Computed values

r2SCAN+rVV10 predicts that tetragonal (P42/nmc) Hf0.5Zr0.5O2 with C on 3.12% of the anion sites and compensating vacancies on 3.12% of the O sites (stress-free, one quasi-random Hf16Zr16C2O60 cell) (remark: not checked against measurements) has a mean optical permittivity of 5.20.
DFT (LDA) gives HfO2 in the tetragonal P42/nmc phase with 3.12% scandium and 3.12% phosphorus substitution on the cation sublattice (stress-free, one quasi-random Hf30ScPO64 cell) (remark: not checked against measurements; the cell is held, and may deform if free) a mean optical permittivity of 5.15.
DFT-HSE06 gives ZrO2 in the tetragonal P42/nmc phase with 3.12% lanthanum and 3.12% vanadium substitution on the cation sublattice (stress-free, one quasi-random Zr30LaVO64 cell) (remark: not checked against measurements) a mean optical permittivity of 4.74.
DFT (LDA) gives HfO2 with the monoclinic P21/c structure and dual cation substitution by La (9.38%) and V (9.38%) (stress-free, one quasi-random Hf26La3V3O64 cell) (remark: not checked against measurements) a mean optical permittivity of 5.46.
DFT-PBEsol gives ZrO2 in the tetragonal P42/nmc phase with 6.25% yttrium and 3.12% tungsten substitution on the cation sublattice (stress-free, one quasi-random Zr29Y2WO64 cell) (remark: not checked against measurements) a mean optical permittivity of 5.55.
DFT-r2SCAN predicts that ZrO2 (polar orthorhombic, No. 29) doped with La and W on 12.5% and 6.25% of the cation sites respectively (stress-free, one quasi-random Zr26La4W2O64 cell) (remark: not checked against measurements) has a mean optical permittivity of 5.02.
DFT-PBEsol predicts that HfO2 in the tetragonal P42/nmc structure with La replacing 12.5% of the cations and F replacing 6.25% of the anions (stress-free, one quasi-random Hf28La4O60F4 cell) (remark: not checked against measurements; the tetragonal cell is distorted, and is tetragonal only on average) has a mean optical permittivity of 4.98.
DFT-PBEsol predicts that HfO2 (polar orthorhombic, No. 29) doped with Al and Mo on 6.25% and 3.12% of the cation sites respectively (stress-free, one quasi-random Hf29Al2MoO64 cell) (remark: not checked against measurements) has a mean optical permittivity of 5.22.
DFT-PBEsol predicts that the tetragonal (P42/nmc) phase of Hf0.25Zr0.75O2 doped with Al on 6.25% of cation sites, with 1.56% of the O sites vacant for charge compensation (stress-free, one quasi-random Zr23Hf7Al2O63 cell) (remark: not checked against measurements; the cell is held, and may deform if free) has a mean optical permittivity of 5.34.